Calculated properties

r²SCAN run on (V_O + H) near the interface of amorphous SiO2 with overlying orthorhombic HfO2(100), 0.7 Å into the orthorhombic HfO2 from interface 1 (remark: one site in one model; the passivant doesn't stay bonded at the defect; the defect moves or rebonds away from this site; its depth differs with its charge; the same calculation in HSE06 missed its lab check) finished: CTL (+3/+1) relative to the o-HfO2 VBM = 2.91 eV
LAK on r²SCAN geometries run on a-InZnO (In:Zn = 1:5), Zn atom (bonded to 4 O; 3.78 Å from the defect) at interstitial H (charge -1; as H on metal; nearest metals Zn at 1.7 Å, Zn at 1.8 Å, Zn at 2.2 Å, Zn at 2.7 Å and Zn at 2.7 Å) (remark: such values missed their lab check; a learned potential made the glass; usually not the lowest form at this charge) finished: ⁶⁷Zn NMR quadrupolar coupling parameter C_Q = 10.1 MHz
r²SCAN run on Ga DB backed by three As atoms near the In0.5Ga0.5As(110)/Al2O3 interface, 1.2 Å into the In0.5Ga0.5As from interface 1, the upper (110) face of In0.5Ga0.5As against Al2O3, total charge 0, reaction: Ga• + NH3 → Ga-NH2 + H (remark: one path at one site in one model; the released atom ends up bonded, not free; not checked against measurements) finished: E_a (forward) = 1.04 eV
HSE06 ΔSCF on r²SCAN+rVV10 geometries run on SnO2(110) (rutile, clean surface), surface O atom (bonded to H and 2 Sn; level with the adsorbate-free surface's top heavy atom) beside reacted HCOOH (split into CHO2 (on Sn) and H (on O)), coverage 0.78 per nm² (remark: its lab check passed, but had no case like this; other products may be lower) finished: O 1s core-level binding energy (CLBE, from the surface's pre-adsorption vacuum level, aligned to one measured peak) = 538.78 eV, O 1s core-level shift with respect to the substrate line = 1.78 eV
binary-encounter-Bethe (BEB) theory on Hartree-Fock orbitals with an ωB97M-V threshold run on gaseous GeClBr, name: bromochlorogermylene (remark: this method missed its lab check) finished: maximum of the total ionization cross section σ_ion(E) for electron collisions = 10.5 Å²
GGA-PBEsol run on zinc-blende ZnS(110), with one H2S for each top Zn, a third of them split into SH and H, band of the less bonded S-H stretch of hydrogen-bonded SH2 bonded to Zn (the lower in wavenumber of 2 such; one mode per cell) at the reacting site after the step S-H* + SiMe3(NMe2) → S-SiMe3* + HNMe2, 1.2 nm² cell (remark: the product may have lower forms) finished: average interatomic distance in the bonds that stretch = 1.383 Å
r²SCAN+rVV10 run on P42/nmc tetragonal HfO2 containing 12.5% aluminum and 6.25% molybdenum on the metal sites, stress-free, one quasi-random Hf26Al4Mo2O64 cell (remark: the tetragonal cell is distorted, and is tetragonal only on average) finished: density = 9.479 g/cc, effective frequency of the polar lattice vibrations = 261 cm⁻¹
r²SCAN+rVV10 on r²SCAN geometries run on NH2/NH-covered β-Si3N4(0001) (6.0/6.0 per nm²) after addition of HF at 1.3 per nm², recoil ejection of H from the surface, kick along the outward normal to the H atom and not to its ligands, which has 1 H-F bond to the surface or its ligands and lies 1.54 Å below the highest atom, 1.50 nm² cell at 0 K (remark: not checked against measurements) finished: rigid dissociation energy for loss of neutral H (no atoms relaxed) = 5.44 eV
RPBE//rev-vdW-DF2 run on reaction SiH3Cl* → SiH2Cl* + H* on Si-terminated PtSi(011) (axes b < a < c) precovered with 3.8 CH2CHCH2 per nm², 1.58 nm² cell (remark: not checked against measurements) finished: reaction energy with each species adsorbed separately = -0.36 eV
HSE06 on r²SCAN geometries run on amorphous In-Ga-Zn oxide (In:Ga:Zn = 1:4:1), O atom (bonded to 2 In, 1 Ga and 1 Zn; 2.73 Å from the defect) at interstitial H (charge +1; as a hydroxyl; nearest metals Ga at 2.4 Å, Zn at 2.5 Å, In at 2.6 Å, In at 2.8 Å and Zn at 3.4 Å) (remark: such values missed their lab check; a learned potential made the glass) finished: C_Q (e²qQ/h) of ¹⁷O = 1.43 MHz
PBE0-D3(BJ)//ωB97X-D3(BJ) run on gaseous TiCl4(PH3), name: tetrachloro(phosphine)titanium (remark: not checked against measurements) finished: adiabatic electron affinity EA_ad (anion fragments into a weakly bound complex) = 2.75 eV, VDE (fragmented anion, loosely held together) = 3.35 eV
HSE06 ΔSCF on r²SCAN+rVV10 geometries run on hydroxylated α-Al2O3(1-102), with 4.1 terminal OH and 4.1 bridging OH per nm², surface Al atom (bonded to 5 O, and to F of the adsorbate; 1.6 Å below the adsorbate-free surface's top heavy atom) beside reacted HF (split into F (on Al) and H (on O)), coverage 0.82 per nm² (remark: its lab check passed, but had no case like this; its calibration, in a metal, may not carry over; other products may be lower) finished: Al 2p3/2 core-level binding energy (CLBE, from the surface's pre-adsorption vacuum level, aligned to one measured peak) = 79.30 eV
GGA-PBEsol run on hexagonal Ru (P63/mmc, No. 194), W randomly substituted for Ru, 12.0 per 100 lattice sites finished: rms displacement u_rms of atoms from their lattice sites = 0.03 Å, maximum principal strain of any cell against the equal-volume ideal crystal, uncertainty up to 2 percentage points = 0.2 %
r²SCAN on HSE06 geometries run on ZrSiO4 (I41/amd), interstitial H, charge 0, spin 1/2, about C1 symmetry, nucleus: Zr with 8 O at 2.16 to 2.34 Å and 1 H at 2.53 Å, with the most spin (remark: this charge is never the stable one) finished: site spin magnetisation (Voronoi-cell integration) = 0.649 electrons
r²SCAN run on InP (F-43m, No. 216), ordered Be-for-In substitution (1 per 8 In sites), neutral In7BeP8 cell of symmetry F-43m, in tension along [111], other stresses relaxed finished: transverse strain ε_⊥ orthogonal to [1-10] and the load under an applied tensile strain of 20.6% = -2.6 %, transverse strain ε_⊥ orthogonal to [1-10] and the load under an applied tensile strain of 21.2% = -2.5 %, transverse strain ε_⊥ orthogonal to [1-10] and the load under an applied tensile strain of 22.5% = -2.3 %
PBEsol on HSE06 geometries run on monoclinic ZrO2, Al–Cl complex (Al_{Zr}–Cl_{O}), charge +1, spin 1/2, on the O site with 3 Zr at a mean 2.09 Å, about C1 symmetry, nucleus: O with 3 Zr at 2.06 to 2.15 Å, 2.73 Å from the atom with the most spin (remark: this charge is never the stable one) finished: ¹⁷O Fermi contact term = -1.31 MHz, ¹⁷O dipolar hyperfine coupling T (A∥ = a_iso + 2T) = -4.92 MHz, eQV_zz/h at the ¹⁷O nucleus = -0.34 MHz, site spin magnetisation (Voronoi-cell integration) = 0.029 electrons
r²SCAN+rVV10//rev-vdW-DF2 run on MoCl4 adsorbed on Si-terminated tetragonal MoSi2(112) precovered with 4.0 N(CH3)2 per nm², 1.24 nm² cell (remark: a rough estimate, and no saddle; the path's top lies elsewhere) finished: energy for the molecule to squeeze through the adlayer, with the gas-phase molecule as zero = -0.23 eV
PBEsol on r²SCAN geometries run on orthorhombic Mo2C (Pbcn, No. 60), Ga on the Mo site (Ga_{Mo}) (remark: not checked against measurements) finished: Ga impurity formation energy, referenced to bulk Ga and bulk Mo = 1.80 eV
HSE run on Ga3AlP4 (P-43m), Er on Ga's site, an ordered alloy finished: only stable charge state = 0.00 e
HISS run on SiO2/Si(001) interface (model 3), Si dangling bond (backed by three Si, a model of the Pb1 centre) near the interface, 1.0 Å into the Si from interface 1, total charge -1, reaction: Si-H → H in one of that atom's back bonds (remark: one path at one site in one model; a carrier stays in the bands, so the reacting atoms have another charge; the same calculation in HSE06 missed its lab check) finished: E_a (forward) = 2.11 eV, reverse energy barrier = 0.09 eV, reaction energy (negative = exothermic) = 2.03 eV
r²SCAN+rVV10 run on Ge(100)-p(2×2) (clean, buckled dimers), band of the skeletal bend at N bonded to two C and Ge (mixed with the Ge-N stretch of N bonded to two C and Ge; skeletal bend at Ge bonded to three Ge and N; one mode per cell) at the reacting site after the step Hf(NMe2)4 → Hf(NMe2)3* + NMe2*, 1.3 nm² cell (remark: the product may have lower forms) finished: participation of the named motion in the band = 37 %
r²SCAN run on cubic GaAs (F-43m, No. 216), As_Ga at the As core of the vacancy-type Frank partial, Burgers vector 1/3⟨111⟩, line along ⟨110⟩, fault plane (111), lowest core structure found, one defect per 16.0 Å of line (remark: not checked against measurements) finished: charge transition level ε(+2/+1) in the bulk, relative to the VBM = 0.22 eV, charge transition level ε(+1/0) in the bulk, relative to the VBM = 0.61 eV
DD-PBE0 on HSE06 geometries run on GaN, B–Fe complex (B_{Ga}–Fe_{Ga}), charge -1, spin 2, about C1 symmetry, nucleus: B with 4 N at 1.59 to 1.70 Å, part of the defect, 3.13 Å from the atom with the most spin finished: isotropic component of the boron-11 hyperfine interaction = 0.60 MHz, A_dip(¹¹B) (A∥ = A_iso + 2A_dip) = 0.78 MHz, e²qQ/h for ¹¹B = -0.70 MHz, site spin magnetisation (Voronoi-cell integration) = 0.004 electrons
r²SCAN run on Cu migration along the N-terminated Ir(111)/TiN(111) coincidence interface, matched at 16:13 surface cells, rotated by 13.9°, TiN strained by 0.8% and 0.8% (remark: this method missed its lab check; an idealized interface) finished: Cu interstitial(cy) migration barrier along [-101] = 1.69 eV, Cu interstitial(cy) migration barrier along [1-21] = 1.69 eV
HSE06 + a hydrogenic model with r²SCAN's band mass run on zinc-blende CdS (F-43m), interstitial Au (remark: a lower state may be missing; spin-orbit coupling matters here, and is left out; less sure for a partly filled d or f shell; this method missed its lab check) finished: (0/+) CTL above the VBM = 2.08 eV, (0/+) CTL below the CBM = 0.03 eV
r²SCAN run on orthorhombic TiSi2 (Fddd, No. 70), C–vacancy complex (C_{i}–V_{Ti}), in a hole beside the vacant site, with a the shortest axis and c the longest (remark: not checked against measurements) finished: defect formation energy relative to the lowest-energy C site at the Ti-rich limit where a native defect becomes spontaneous = 3.52 eV, defect formation energy relative to the lowest-energy C site at the Si-rich limit where a native defect becomes spontaneous = 0.00 eV, formation energy relative to the most stable C site, at the midpoint of the chemical potential range = 1.69 eV
HSE06 ΔSCF on r²SCAN geometries run on a-InGaO (In:Ga = 3:1), In atom (with a share of the trapped electrons; neighbours O at 2.03, 2.17 and 2.18 Å; nearest metal In at 3.10 Å; 1.5 Å from the defect) at an O vacancy (charge 0; the missing O was bonded to 4 In; nearest metals In at 1.5 Å, In at 2.2 Å, In at 2.2 Å, In at 2.5 Å and In at 3.7 Å) (remark: not checked against measurements; a learned potential made the glass) finished: ΔBE(In 3d) relative to the In mean in the defect-free film = 0.02 eV
PBEsol ΔSCF on r²SCAN+rVV10 geometries run on hydroxylated α-cristobalite SiO2(101) (single silanols, 4.9 OH/nm²), surface O atom (bonded to H and Si, and to Ru of the adsorbate; level with the adsorbate-free surface's top heavy atom) beside the adsorbed product of the step O-Ru(C5H5)* + HCOOH → O-Ru(O2CH)* + CpH (earlier: RuCp2 binds at O-H and loses Cp as CpH), coverage 0.61 per nm² (remark: its lab check passed, but had no case like this; the product may have lower forms) finished: O 1s core-level binding energy (CLBE, from the surface's pre-adsorption vacuum level, aligned to one measured peak) = 539.89 eV, O 1s core-level shift with respect to the substrate line = 1.95 eV
HSE06-D3(BJ) on r²SCAN+rVV10 geometries run on a bilayer of GaSe-type Ga2SSe (Se-Ga-Ga-S from the bottom) on HfS2 in AbC AbbA stacking, sites lettered from the bottom, anions in capitals, strained to a common lattice (remark: not checked against measurements) finished: change in electrostatic potential from the bottom vacuum to the top vacuum = -202.5 mV
TASK on r²SCAN geometries run on BP (F-43m) at 3.12% Mg occupancy of the B site (1.3×10²¹ Mg atoms per cm³), periodic array of neutral dopants, at the undoped r2SCAN lattice, no spin-orbit coupling (remark: not checked against measurements; the mass is rough, as the band is strongly mixed) finished: Fermi velocity relative to that of the undoped band, corrected for supercell zone folding = 0.83
r²SCAN molecular dynamics run on reconstructed bare monoclinic HfO2(001) with O then replaced by 2 Br at 0.9 per nm², recoil ejection of HfBr from the surface, kick along the outward normal to the group HfBr as a whole with ligands that it shared with its neighbours, which has 5 Hf-O and 2 Br-Hf bonds to the surface and whose Hf lies 1.92 Å below the highest atom, 1.06 nm² cell at 0 K, one trajectory after a recoil of 20.49 eV, the departing fragment being the kicked atoms with any ligands that hung on them, less any that have broken away finished: backward pull on the departing fragment at 14.5 fs = 4.87 eV/Å, backward pull on the departing fragment at 28.95 fs = 4.15 eV/Å, backward pull on the departing fragment at 41.56 fs = 3.38 eV/Å, backward pull on the departing fragment at 57.33 fs = 3.21 eV/Å, backward pull on the departing fragment at 76.38 fs = 6.58 eV/Å, backward pull on the departing fragment at 94.59 fs = 3.37 eV/Å
r²SCAN run on amorphous oxide with a metal composition of In:Ga:Zn = 4:1:1, Ga atom (bonded to 4 O; 3.28 Å from the defect) at interstitial H (charge -1; as a hydroxyl; nearest metals In at 2.6 Å, In at 2.7 Å, In at 2.8 Å, Zn at 3.2 Å and In at 3.2 Å) (remark: not checked against measurements; a learned potential made the glass; it may ionize in a larger cell; metals trap two of the electrons, and in HSE06 such forms are almost never as stable as charge +1; without the cell's charged background, about 0.2 eV higher per unit of positive charge; with the core hole its sign may differ) finished: Ga 1s XPS binding energy shift (initial-state approximation) referenced to the mean of all Ga sites in the defect-free film = 0.10 eV, Ga 1s binding energy shift in the initial-state approximation, relative to the same atom without the defect = 0.06 eV